Simulation summary

Within RPBE on rescaled r2SCAN geometries, cleavage fracture on a (0001) plane decorated with Al_Ru substitutional defects in hexagonal Ru (P63/mmc) (15.79 Al atoms/nm² (1 per primitive in-plane cell), charge-neutral supercell, cleaved between atomic layers 2.13 Å apart) (remark: the same calculation in r2SCAN missed its lab check) is found to have a change in relaxed work of separation per Al atom (bulk-to-surface segregation energy, negative if embrittling) of -0.17 eV and a relative change in relaxed work of separation with respect to the pure crystal of -8.7 %.